Computed values

- Ta2VMoC2 (P3m1), Mn substituting for V, 1 in 4: DFT-PBEsol (remark: doubtful: the average over energy may be far from the value at the Fermi level itself, and can even change the other way) D(E) averaged from about 0.4 eV below to about 0.4 eV above E<sub>F</sub> 0.467 states/eV per atom
- PtIrCu<sub>2</sub>Al<sub>6</sub> (Cm): BEEF-vdW D(E) averaged from about 0.4 eV below to about 0.4 eV above E<sub>F</sub> 0.207 states/eV per atom
- PtIn<sub>2</sub> (Fm-3m), gallium-for-indium substitution (GaIn), x_Ga = 6.25%: DFT-HSE06 D(E) averaged from about 0.4 eV below to about 0.4 eV above E<sub>F</sub> 0.365 states/eV per atom
- Ti<sub>5</sub>Si<sub>4</sub> (P4<sub>1</sub>2<sub>1</sub>2), germanium-for-silicon substitution (GeSi) (site 2 of 2), 1 out of 16: TM D(E) averaged from about 0.4 eV below to about 0.4 eV above E<sub>F</sub> 0.626 states/eV per atom
- Hf<sub>4</sub>SnC<sub>2</sub>Se (P-6m2), chlorine-for-selenium substitution (ClSe), 1 out of 4: MS0 D(E) averaged from about 0.4 eV below to about 0.4 eV above E<sub>F</sub> 0.294 states/eV per atom
- LaPdGa (P-6m2), aluminum-for-gallium substitution (AlGa), 1 out of 12: DFT-r2SCAN D(E) averaged from about 0.4 eV below to about 0.4 eV above E<sub>F</sub> 0.715 states/eV per atom
- Ir3Al4 (R-3m), neutral Al vacancy (13-fold site), 28-atom cell: DFT-HSE06 D(E) averaged from about 0.4 eV below to about 0.4 eV above E<sub>F</sub> 0.340 states/eV per atom
- ordered Ta<sub>0.25</sub>Nb<sub>1.75</sub>N (P3m1), neutral niobium-on-tantalum antisite (NbTa), 48-atom supercell: OFR2 D(E) averaged from about 0.4 eV below to about 0.4 eV above E<sub>F</sub> 0.435 states/eV per atom
- CaB<sub>2</sub>NbO<sub>6</sub> (R-3), neutral native boron interstitial (B<sub>i</sub>), 40-atom supercell: DFT-r2SCAN D(E) averaged from about 0.4 eV below to about 0.4 eV above E<sub>F</sub> 0.360 states/eV per atom
- Zr<sub>2</sub>CuSi<sub>4</sub> (Cmcm): DFT-HSE06 D(E) averaged from about 0.4 eV below to about 0.4 eV above E<sub>F</sub> 0.223 states/eV per atom
- V<sub>9</sub>W (P2<sub>1</sub>/m): DFT-HSE06 D(E) averaged from about 0.4 eV below to about 0.4 eV above E<sub>F</sub> 1.160 states/eV per atom
- BaPtCu (P-6m2), gallium-for-platinum substitution (GaPt), 1 out of 8: OFR2 D(E) averaged from about 0.4 eV below to about 0.4 eV above E<sub>F</sub> 0.458 states/eV per atom
- Ti<sub>3</sub>In (Pm-3m), gold-for-indium substitution (AuIn), 1 out of 8: DFT-HSE06 D(E) averaged from about 0.4 eV below to about 0.4 eV above E<sub>F</sub> 0.856 states/eV per atom
- CoPd<sub>7</sub> (Fm-3m), zinc-for-palladium substitution (ZnPd) (next to 2 Co and 10 Pd), 1 out of 28: DFT-PBEsol D(E) averaged from about 0.4 eV below to about 0.4 eV above E<sub>F</sub> 1.385 states/eV per atom, degree of spin polarisation around E<sub>F</sub> -40.67 %, total magnetization of the cell 17.18 μB, largest local magnetic moment (spin contribution) 2.190 μB
- Ca<sub>3</sub>Mg<sub>8</sub>La (R3m): DFT (LDA) D(E) averaged from about 0.4 eV below to about 0.4 eV above E<sub>F</sub> 0.708 states/eV per atom
- Sc<sub>5</sub>Si<sub>2</sub>Sb (Fmmm), tantalum-for-scandium substitution (TaSc) (4-fold site), 1 out of 20: optB88-vdW D(E) averaged from about 0.4 eV below to about 0.4 eV above E<sub>F</sub> 1.192 states/eV per atom
- WCrB (Pnma), neutral Cr-on-W antisite, 24-atom cell: HSE12 D(E) averaged from about 0.4 eV below to about 0.4 eV above E<sub>F</sub> 0.399 states/eV per atom
- Zr<sub>5</sub>Ga<sub>3</sub> (P6<sub>3</sub>/mcm), vanadium-for-zirconium substitution (8-fold site), 1 out of 20: DFT-HSE06 D(E) averaged from about 0.4 eV below to about 0.4 eV above E<sub>F</sub> 0.662 states/eV per atom
- UWB<sub>4</sub> (Cmmm), neutral boron vacancy (VB) (site 1 of 3), 24-atom supercell: DFT-r2SCAN D(E) averaged from about 0.4 eV below to about 0.4 eV above E<sub>F</sub> 0.570 states/eV per atom, degree of spin polarisation around E<sub>F</sub> 27.24 %, largest local magnetic moment (spin contribution) 1.601 μB
- Y<sub>2</sub>MnS<sub>4</sub> (Cmc2<sub>1</sub>), nitrogen-for-sulfur substitution (NS) (site 4 of 4), 1 out of 16: DFT-PBEsol (remark: not the ground state; doubtful: the moment doesn't fit the electron count, so bands are partly filled on this k-mesh) D(E) averaged from about 0.4 eV below to about 0.4 eV above E<sub>F</sub> 0.260 states/eV per atom, degree of spin polarisation around E<sub>F</sub> 82.72 %, total magnetization of the cell 18.8 μB, largest local magnetic moment (spin contribution) 4.114 μB
- LaRh4Sn6 (I-42m): DFT-PBEsol D(E) averaged from about 0.4 eV below to about 0.4 eV above E<sub>F</sub> 0.460 states/eV per atom, VRH shear modulus G 54.71 GPa, Hill-averaged Young's modulus 142.5 GPa, elastic constant C<sub>11</sub> 208.8 GPa, elastic constant C<sub>12</sub> 66.00 GPa, elastic constant C<sub>13</sub> 76.73 GPa
- WMo<sub>5</sub>N<sub>6</sub> (R32), neutral molybdenum vacancy (VMo) (site 1 of 3), 48-atom supercell: DFT (LDA) D(E) averaged from about 0.4 eV below to about 0.4 eV above E<sub>F</sub> 0.497 states/eV per atom
- Sr<sub>5</sub>Ca<sub>2</sub> (C2/m), hafnium-for-calcium substitution (HfCa), 1 out of 8: r²SCAN-L D(E) averaged from about 0.4 eV below to about 0.4 eV above E<sub>F</sub> 1.387 states/eV per atom
- La<sub>2</sub>Pd<sub>3</sub>AuAs<sub>4</sub> (P-4m2): MS0 D(E) averaged from about 0.4 eV below to about 0.4 eV above E<sub>F</sub> 0.348 states/eV per atom
- Nb<sub>2</sub>Ru<sub>3</sub>In (P4/mmm), neutral ruthenium-on-indium antisite (RuIn), 24-atom supercell: DFT-r2SCAN D(E) averaged from about 0.4 eV below to about 0.4 eV above E<sub>F</sub> 0.847 states/eV per atom
- Sc<sub>4</sub>S (R-3m), selenium-for-sulfur substitution (SeS), 1 out of 7: DFT-r2SCAN D(E) averaged from about 0.4 eV below to about 0.4 eV above E<sub>F</sub> 1.263 states/eV per atom
- V<sub>15</sub>Pt (Pm-3m), neutral platinum-on-vanadium antisite (Pt<sub>V</sub>) (site 1 of 4), 32-atom supercell: DFT-HSE06 D(E) averaged from about 0.4 eV below to about 0.4 eV above E<sub>F</sub> 0.875 states/eV per atom
- MnAl<sub>5</sub> (P2<sub>1</sub>/m), tin-for-aluminum substitution (SnAl) (site 4 of 4), 1 out of 30: HISS D(E) averaged from about 0.4 eV below to about 0.4 eV above E<sub>F</sub> 0.307 states/eV per atom
- SrCu2O3 (Cmmm): DFT-PBEsol D(E) averaged from about 0.4 eV below to about 0.4 eV above E<sub>F</sub> 0.309 states/eV per atom
- Sc5GeTe5 (P-1): BEEF-vdW D(E) averaged from about 0.4 eV below to about 0.4 eV above E<sub>F</sub> 0.334 states/eV per atom
- TaW5Mo2 (I4/mmm), neutral Mo vacancy, 32-atom cell: r²SCAN+SOC D(E) averaged from about 0.4 eV below to about 0.4 eV above E<sub>F</sub> 0.454 states/eV per atom
- YCu<sub>4</sub>Ga (Cmmm), neutral native yttrium interstitial (Y<sub>i</sub>), 36-atom supercell: DFT-HSE06 D(E) averaged from about 0.4 eV below to about 0.4 eV above E<sub>F</sub> 0.342 states/eV per atom